Simulation summary

We ran PBEsol on tetragonal HfO₂(100) surface (10.8 Å thick film) (remark: doubtful: it includes the strain energy of another functional's geometry) and found that its surface energy is 1.2 J m-2.

When monoclinic HNaO(010) surface (6.7 Å thick film) is calculated with PBEsol, the surface energy is 0.4 J m-2.

When the (110) surface of Li2AuSn (F-43m) (6.8 Å film) is calculated with PBE+D3 (remark: doubtful: it includes the strain energy of another functional's geometry), the surface energy is 1.1 J m-2.

We ran LDA on BeF₆Pd(112̄0) surface (#148) (12.0 Å thick film) (remark: doubtful: it includes the strain energy of another functional's geometry) and found that its surface energy is 0.8 J m-2.